First-principles data

Task: estimate the r2SCAN meta-GGA result for polar orthorhombic (Pca21) Hf0.5Zr0.5O2 with Gd on 12.5% of the cation sites and Nb on 12.5% of the cation sites (stress-free, one quasi-random Hf12Zr12Gd4Nb4O64 cell) (remark: not checked against measurements).
Answer: lattice constant a 5.299 Å, b 5.085 Å and cell parameter c 5.113 Å

Task: estimate the r²SCAN on r²SCAN+rVV10 geometries result for an F atom (in F6Mo; bonded to Mo; one of 2 alike) of reacted MoF6 (split into F5Mo (on N and Ta) and F (on Ta)) on TaN(100) (cubic, clean, distorted) (coverage 0.65 per nm²) (remark: the thin slab distorts; the surface is metastable, as it has a lower form; other products may be lower).
Answer: ground-state Bader charge of F -0.60 e, final-state partial charge on F from Bader analysis, including the charge of the core hole 0.02 e and Bader electrons gained by the adsorbate upon core-hole creation (overestimates the charge transfer) 0.71

Q: What does HISS give for near-interfacial H_i defect in an a-HfO2/a-In3GaZn2O8 stack (0.2 Å into the amorphous HfO2 from interface 1, bonded to 1 O at charge +1, bonded to 1 In + 1 Zn at charge -1) (remark: one site in one model; shallow levels aren't counted)?
A: The charge state stable throughout the band gap of amorphous In3GaZn2O8 is 1 e.

Q: What does LAK on r²SCAN geometries give for an O atom (bonded to 1 In, 1 Ga and 2 Zn at 1.77 to 2.38 Å) in InGaZnO4 in the amorphous phase (defect-free, quenched sample 8) (remark: such values missed their lab check; a learned potential made the glass)?
A: The ¹⁷O NMR quadrupolar coupling parameter C_Q is -3.14 MHz.

Q: What does RPBE on r²SCAN geometries give for the recoil ejection of SiF3 from the surface of Si0.5Ge0.5(100)-(2×1), with one H on each dimer atom, then modified (H replaced by F: 6.5 per nm²) (kick along the outward normal to the group SiF3 as a whole, which has 1 Si-Ge bond to the surface and whose Si lies 0.98 Å below the highest atom, 1.22 nm² cell at 0 K) (remark: not checked against measurements)?
A: The neutral SiF3 removal energy at frozen geometry is 2.37 eV.

Q: What does r2SCAN meta-GGA give for a Zn atom (bonded to 4 O; 2.97 Å from the defect) at interstitial H (charge -1; as H on metal; nearest metals Ga at 1.6 Å, Zn at 2.1 Å, Zn at 3.0 Å, In at 3.2 Å and Zn at 3.3 Å) in amorphous In-Ga-Zn oxide (In:Ga:Zn = 1:1:2) (remark: not checked against measurements; a learned potential made the glass; usually not the lowest form at this charge; includes a lasting rearrangement of the glass; without the cell's charged background, about 0.2 eV higher per unit of positive charge; with the core hole its sign may differ)?
A: The Zn 1s binding energy shift in the initial-state approximation, relative to the Zn mean in the pristine film is -0.22 eV and the initial-state Zn 1s core-level binding energy shift relative to the same atom in the defect-free structure is 0.18 eV.

Task: estimate the optB88-vdW//r²SCAN+rVV10 result for the reaction SiH3(NiPr2) → SiH2(NiPr2)* + H* (SiH3(NiPr2) = (diisopropylamino)silane) at a full inhibitor layer of butanethiol (bound by BuSH → C4H9S* + ½ H2; 5.9 per nm²), less one molecule per cell, on pristine Mo(110) (1.54 nm² cell) (remark: not checked against measurements; other bonds change too).
Answer: E(adsorbed products) − E(separated reactants) -0.23 eV

Q: What does HSE06+rVV10 on r²SCAN+rVV10 geometries give for Ir adatom on porous free-standing graphene lacking one six-atom ring, the 6 dangling-bond edge atoms each capped by one F (remark: not checked against measurements; a trap on the path costs more to leave; the highest hop lies on one face, not in the crossing)?
A: The penetration barrier through the sheet from the landing site is 1.90 eV.

Q: What does transition-state theory with Eckart tunneling on PBE0-D3(BJ)//ωB97X-D3(BJ) give for the gas-phase oxidative addition Ru(C2H5)Cp(CO) + HI → RuH(C2H5)CpI(CO) (remark: the same calculation in ωB97M-V missed its lab check on rates; may be far slower at low pressure)?
A: The log₁₀ of the rate coefficient in cm³ molecule⁻¹ s⁻¹ at 100 °C in the high-pressure limit is -15.3, the log₁₀ of the rate coefficient in cm³ molecule⁻¹ s⁻¹ at 200 °C in the high-pressure limit is -14.8, the log₁₀ of the rate coefficient in cm³ molecule⁻¹ s⁻¹ at 300 °C in the high-pressure limit is -14.5 and the log₁₀ of the rate coefficient in cm³ molecule⁻¹ s⁻¹ at 400 °C in the high-pressure limit is -14.2.

Task: estimate the r2SCAN meta-GGA result for an O atom (bonded to 3 Ga and 1 Zn; to 2 Ga and 1 Zn without the defect; 2.46 Å from the defect) at an O vacancy holding one H (charge -1; as H on metal; the missing O was bonded to 2 Ga and 1 Zn; nearest metals Ga at 1.4 Å, Zn at 1.5 Å, Ga at 2.1 Å, Zn at 3.1 Å and Ga at 3.3 Å) in amorphous ternary oxide containing gallium and zinc in a mole ratio of 2 to 1 (remark: such values missed their lab check; a learned potential made the glass; metals trap two of the electrons, and in HSE06 such forms are almost never as stable as charge +1).
Answer: ¹⁷O NMR quadrupolar coupling parameter C_Q 2.49 MHz and asymmetry parameter η of the electric field gradient tensor 0.65

Q: What does LAK ΔSCF on r²SCAN geometries give for an O atom (bonded to 1 Al at 1.85 Å and 3 Hf at 2.04 to 2.76 Å; 1.8 Å into the amorphous HfO2 from the electrode's outer plane) in a stack of Ti3AlC(001)–amorphous HfO2–Ti3AlC(001) junction (remark: atoms' shifts narrowly missed their lab check; one small model of the interface; the stack's own moments are left out; the oxide's binding energies are probably too high)?
A: The O 1s binding energy relative to the Fermi level, calibrated to one measured line is 530.75 eV.

Task: estimate the B3LYP-D4/C-PCM result for the aqueous cleavage of the Si-Si bond of Si(SiH3)F2-SiH3 (a cluster model of silicon) by HF (1 further explicit water, etchant at 1 mol/L, direct path with no adduct) (remark: this method missed its lab check).
Answer: increase in Gibbs energy at 25 °C across the pair of points setting the barrier in ωB97M-V 141.2 kJ mol⁻¹

Q: What does ωB97M-V//r²SCAN+rVV10 give for the reaction PH2* → PH* + H* (decomposition of an adsorbed fragment; the group's H moves to a surface As atom that is three or more bonds from its site, and its P atom bonds to a surface Ga atom that is two bonds from its site) at two bonded surface atoms (Ga-PH2 and As-H) on otherwise uncovered (110) surface of GaAs (1.35 nm² cell) (remark: r2SCAN+rVV10 missed its lab check on barriers)?
A: The activation energy Ea is 2.24 eV and the Ea,rev is 0.67 eV.

Task: estimate the optB88-vdW//rev-vdW-DF2 result for the decomposition of surface-bound CO2 to surface-bound CO and oxygen adatom on Rh(111) (remark: the same calculation in rev-vdW-DF2 missed its lab check).
Answer: transition-state energy relative to the adsorbed reactant 0.53 eV and Ea,app (from the gas-phase reactant) 0.30 eV

Task: estimate the HSE06 hybrid DFT result for V_O defect in amorphous In-Ga-Zn oxide, In/Ga/Zn = 10/1/1 (177-atom sample no. 5, Fermi level at the conduction band minimum, against ½O2) (remark: a learned potential made the glass; not checked against measurements).
Answer: min. E_f over sites (charge state +2) 1.19 eV and min. E_f over sites (charge state 0) 1.90 eV

Q: What does r2SCAN meta-GGA give for chlorine interstitial defect in a-Ga-Zn-O, Ga/Zn = 1/1 (charge -1, as a chloride ion, with Cl bonded to Zn at 2.39 Å, Zn at 2.46 Å, Zn at 2.75 Å) (remark: a learned potential made the glass)?
A: The largest harmonic vibrational wavenumber with only the defect atoms free to move is 240 cm^-1 and the Bader charge on that Cl atom is -0.68 e.

Q: What does r2SCAN meta-GGA give for an O atom (bonded to 1 In and 2 Zn at 1.90 to 1.99 Å) in amorphous InGaZnO_x (In/Ga/Zn molar ratio 3/1/2) (defect-free, quenched sample 7) (remark: such values missed their lab check; a learned potential made the glass)?
A: The ¹⁷O NMR quadrupolar coupling parameter C_Q is 3.71 MHz and the asymmetry parameter η of the electric field gradient tensor is 0.64.

Q: What does r2SCAN meta-GGA give for wurtzite Al0.67Sc0.33N alloyed with B at 16.7% of the cation sites ((0001) film at +3% biaxial strain, one quasi-random Al24Sc16B8N48 cell, single domain) (remark: not checked against measurements)?
A: The elastic constant C11 is 241 GPa, the elastic constant C12 is 114 GPa, the elastic constant C13 is 114 GPa, the elastic constant C33 is 159 GPa and the elastic constant C44 is 109 GPa.

Q: What does transition-state theory on rev-vdW-DF2//r²SCAN+rVV10 give for the reaction Cl* + H* → HCl(g) (recombinative desorption) at neighbouring atoms of two dimers in one row (Si-Cl and C-H) on Si(001) 2×1 surface without co-adsorbates (2.36 nm² cell) (remark: r2SCAN+rVV10 missed its lab check on barriers; a higher saddle may lie on the way; a state with two lone dangling bonds may have a lower, spin-polarized form; other bonds change too; the products lie above the transition state; the surface rearranged as it relaxed)?
A: The log10 k (k in s⁻¹) at 400 °C is -1.5, the log10 k (k in s⁻¹) at 600 °C is 2.1, the log10 k (k in s⁻¹) at 800 °C is 4.4 and the log10 k (k in s⁻¹) at 1000 °C is 5.9.

Q: What does r2SCAN meta-GGA give for wurtzite AlN alloyed with B at 4.17% of the cation sites ((0001) film at -2% biaxial strain, one quasi-random Al46B2N48 cell) (remark: the same calculation in r2SCAN+rVV10 missed its lab check)?
A: The k_t² is 3.0 %.

Task: estimate the PBEsol with a finer k-mesh on r²SCAN+rVV10 geometries result for a shorted capacitor of polar (Pca21) Hf0.5Zr0.5O2 (111) between Ru(0001) electrodes (6 cation planes thick, ordered alloy, hcp Ru strained to fit the film, abrupt single-domain model, polarization counted from cubic fluorite, with 1/4 O added for each outermost cation at its top interface, polarized away from the top interface) (remark: not checked against measurements; includes any change in the interface's reconstruction).
Answer: uncorrected ΔEox (stoichiometric → oxidised interface, vs. O2 at 0 K) -2.22 eV per O added

Q: What does r2SCAN meta-GGA give for an O atom (bonded to 2 In and 1 Ga; 2.92 Å from the defect) at interstitial H (charge -1; as H on metal; nearest metals Ga at 1.6 Å, Ga at 2.4 Å, Ga at 2.7 Å, Ga at 2.8 Å and Zn at 3.4 Å) in amorphous InGaZnO_x (In/Ga/Zn molar ratio 1/2/1) (remark: not checked against measurements; a learned potential made the glass; usually not the lowest form at this charge; without the cell's charged background, about 0.2 eV higher per unit of positive charge; with the core hole its sign may differ)?
A: The O 1s binding energy shift in the initial-state approximation, relative to the O mean in the pristine film is -0.07 eV and the initial-state O 1s core-level binding energy shift relative to the same atom in the defect-free structure is -0.54 eV.

Q: What does ωB97M-V/SMD//B3LYP-D4 give for the F⁻-assisted hydrolysis of the Si–Si bond in the silicon cluster model Si(OH)3-SiH3 in aqueous solution (3 further explicit waters, etchant at 1 mol/L, associative path) (remark: this method missed its lab check; the change with temperature is unreliable)?
A: The maximum Gibbs energy rise from the reactants or any minimum to a later transition state at 80 °C is 82.9 kJ mol⁻¹ and the log10 of the Eyring rate constant per bond (s⁻¹) at 80 °C and 1 M etchant is 0.6.

Task: estimate the transition-state theory on rev-vdW-DF2//r²SCAN+rVV10 result for the reaction OH* + PhPO3H2 → C6H6O3P* + H2O (PhPO3H2 = phenylphosphonic acid) on a-SiO2 with a surface OH coverage of 4.1 per nm² (1.45 nm² cell, gas at 10 Pa) (remark: this method missed its lab check on sticking probabilities; one patch of a glass that a learned potential made; the slab has a lower form).
Answer: activation energy for reaction out of the adsorbed state from the Arrhenius equation at 250 °C 0.76 eV, decadic logarithm of the rate coefficient in s⁻¹ for reaction out of the adsorbed state at 250 °C 5.1, log10(k_rev/s⁻¹) at 250 °C 7.4 and lg of the reactive collision probability at the surface at 250 °C -0.5